Simulation summary

Crystal & Space group & Case & Functional & Result \\
\hline
NbV2C2 & R-3m & - & GGA-PBEsol & a-axis lattice constant 3.004 Å; lattice parameter c 20.93 Å; ρ 6.663 g/cm³; average nearest-neighbor distance ⟨d_NN⟩ 2.046 Å; shortest nearest-neighbor distance 2.003 Å \\
BaCaAg2Zn2 & C2/m & Mg substituting for Ca, 1 in 4 & r²SCAN & a-axis lattice constant 8.142 Å; b-axis lattice constant 4.697 Å; lattice parameter c 7.803 Å; average bond length at the dopant site (12 nearest neighbors) 3.022 Å; volume change per atom -2.059 % \\
PdAu9Ag2 & P4/mmm & - & r²SCAN & a-axis lattice constant 4.128 Å; lattice parameter c 12.14 Å \\
tetragonal ordered Sc3In0.5Ga0.5 & P4/mmm, no. 123 & Nb(Sc) (next to 4 In and 8 Sc), site fraction 1/24 & r²SCAN & a-axis lattice constant 4.446 Å; lattice parameter c 8.815 Å; average bond length at the dopant site (12 nearest neighbors) 3.110 Å; volume change per atom -1.274 % \\
Ti4RuAlN2 & P-6m2 & Ir substituting for Ru, 1 in 4 & r²SCAN & a-axis lattice constant 2.955 Å; lattice parameter c 13.34 Å; average bond length at the dopant site (12 nearest neighbors) 2.815 Å; volume change per atom 0.111 % \\
rhombohedral YAlCO & R-3m, no. 166 & As(C), site fraction 1/8 & r²SCAN & a-axis lattice constant 3.510 Å; lattice parameter c 30.96 Å; average bond length at the dopant site (3 nearest neighbors) 2.404 Å; volume change per atom 3.018 % \\
monoclinic Mg3Cd2HgTe6 & Cm, no. 8 & In(Mg) (site 1 of 3), site fraction 1/9 & r²SCAN & a-axis lattice constant 17.09 Å; b-axis lattice constant 4.639 Å; lattice parameter c 11.00 Å; average bond length at the dopant site (4 nearest neighbors) 2.936 Å; volume change per atom 1.270 % \\
rhombohedral PtCoO2 & R-3m, no. 166 & Au(Co), site fraction 1/7 & r²SCAN & a-axis lattice constant 2.873 Å; lattice parameter c 17.93 Å; average bond length at the dopant site (6 nearest neighbors) 2.121 Å; volume change per atom 4.462 % \\
monoclinic Na2TlInS4 & P2/m, no. 10 & Cd(Tl), site fraction 1/4 & r²SCAN & a-axis lattice constant 6.704 Å; b-axis lattice constant 3.841 Å; lattice parameter c 7.034 Å; average bond length at the dopant site (6 nearest neighbors) 2.705 Å; volume change per atom -0.572 % \\
La3GaO & R-3m & N substituting for O, 1 in 7 & r²SCAN & a-axis lattice constant 7.092 Å; lattice parameter c 8.694 Å; average bond length at the dopant site (6 nearest neighbors) 2.490 Å; volume change per atom 0.505 % \\
tetragonal MgAu5Al & P4/mmm, no. 123 & Cu(Au) (12-fold site), site fraction 1/20 & r²SCAN & a-axis lattice constant 4.218 Å; lattice parameter c 6.925 Å; average bond length at the dopant site (12 nearest neighbors) 2.880 Å; volume change per atom -1.011 % \\
MgAgAs-type TiPtGe & - & Mo(Ge), site fraction 1/8 & r²SCAN & a-axis lattice constant 5.979 Å; average bond length at the dopant site (4 nearest neighbors) 2.572 Å; volume change per atom 1.617 % \\
orthorhombic LiScTi2O6 & Pmc21, no. 26 & Zn(Li), site fraction 1/4 & r²SCAN & a-axis lattice constant 7.494 Å; b-axis lattice constant 5.097 Å; lattice parameter c 5.362 Å; average bond length at the dopant site (4 nearest neighbors) 1.984 Å; volume change per atom 0.890 % \\
orthorhombic Ca2SnS4 & Pbam, no. 55 & - & r²SCAN & a-axis lattice constant 7.079 Å; b-axis lattice constant 11.45 Å; lattice parameter c 3.947 Å \\
NbIr2Rh & P4/mmm & - & r²SCAN & a-axis lattice constant 3.896 Å; lattice parameter c 3.873 Å \\
La2W2O9 & P-1 & Cd substituting for W (6-fold site), 1 in 4 & HSE06 & a-axis lattice constant 7.026 Å; b-axis lattice constant 7.604 Å; lattice parameter c 7.341 Å; average bond length at the dopant site (6 nearest neighbors) 2.243 Å; volume change per atom 3.978 % \\